DFT results

Li2InSn in Fm-3m, under 6 GPa pressure / DFT (PBEsol) / cell parameter a 6.471 angstrom / ρ_calc 6.066 g/cc / average nearest-neighbor distance ⟨d_NN⟩ 2.802 angstrom / shortest bond length from Li to its first coordination sphere 2.802 angstrom / maximum first-shell bond length around lithium 2.802 angstrom / ΔV/V -11.07 %
Sr3HfTiO7 in I4mm, -1% biaxial strain in the (110) plane / r2SCAN meta-GGA / cell parameter a 4.012 angstrom / lattice parameter c 20.37 angstrom / ρ_calc 6.090 g/cc / average nearest-neighbor distance ⟨d_NN⟩ 2.121 angstrom / shortest bond length from Hf to its first coordination sphere 2.006 angstrom / maximum first-shell bond length around hafnium 2.080 angstrom